First-principles data

* PbAs<sub>2</sub>O<sub>6</sub> (No. 162): r2SCAN meta-GGA total magnetic moment per atom 0.00 μB per atom
* tetragonal Ru<sub>2</sub>Si<sub>3</sub>(001) surface: HSE06, as a correction to r2SCAN+rVV10 (remark: a learned potential puts a cut that couldn't be used 0.54 J/m² lower; the crystal distorts in a learned potential) HSE06 ionisation potential (IP) for the lowest-energy facet 4.77 eV, EA (HSE06) 3.91 eV
* ScTi<sub>4</sub>N<sub>5</sub>(001) surface (No. 87): r2SCAN meta-GGA surface energy σ 1.44 J/m²
* Cr<sub>2</sub>TiO<sub>8</sub>(001) surface (No. 12): HSE06, as a correction to r2SCAN+rVV10 ionization potential from the HSE06 hybrid functional 9.41 eV, depth of the HSE06 conduction band edge below the vacuum level at the most stable surface 6.68 eV
* CaSc<sub>2</sub>Te<sub>4</sub> (No. 166): r2SCAN meta-GGA modulus of rigidity (G) 15 GPa, modulus of elasticity in tension 38 GPa
* ordered Mg<sub>0.25</sub>Hg<sub>0.75</sub>S(001) surface (No. 121): RPBE energy of hydrogen adsorption with the revised Perdew–Burke–Ernzerhof (RPBE) functional 0.93 eV
* NbFeBe (Imma): DFT (PBEsol) formation energy -0.21 eV per atom
* PdPt<sub>15</sub>Se<sub>16</sub> (No. 69): r2SCAN meta-GGA formation energy -0.38 eV per atom
* ScFe6Al6 (Immm): r2SCAN meta-GGA maximum magnetic moment on an individual atom 2.20 μB, J<sub>s</sub> 0.76 T, absolute DOS spin polarization at E<sub>F</sub> 0.00 %, E(lowest non-FM order) − E(FM) 5 meV per magnetic atom
* Pd<sub>7</sub>Te<sub>3</sub>(11-2) surface (No. 12): r2SCAN meta-GGA surface energy σ 0.35 J/m²
* WC-type RuB(20-21) surface: r2SCAN+rVV10 surface energy σ 3.47 J/m²
* La<sub>7</sub>Ti<sub>8</sub>MoSb<sub>8</sub>O<sub>48</sub> (No. 149): r2SCANh formation energy -2.77 eV per atom